Formula; Symmetry; Case; Theory; Remark; Result
Zr2PdGa; P4/mmm, tetragonal; (110) facet, film 4.3 angstroms in thickness; r2SCAN; -; electronic DOS in a window of about ±0.2 eV centered on the Fermi energy 1.381 states/eV per atom
VSnSSe3; Pm, monoclinic; atomically thin sheet, 1L; rVV10; -; "electronic DOS in a window of about ±0.2 eV centered on the Fermi energy 0.484 states/eV per atom; electron spin polarization in an energy window around EF 48.96 %; maximum site-projected spin moment 0.829 μB"
Cu2Sb3; R-3c, rhombohedral; -; OFR2; -; electronic DOS in a window of about ±0.2 eV centered on the Fermi energy 0.365 states/eV per atom
Ag2In3; C2/m, monoclinic; -; optB88-vdW; doubtful: it relaxed to a cell whose proportions differ from the given one's by over 8%; electronic DOS in a window of about ±0.2 eV centered on the Fermi energy 0.374 states/eV per atom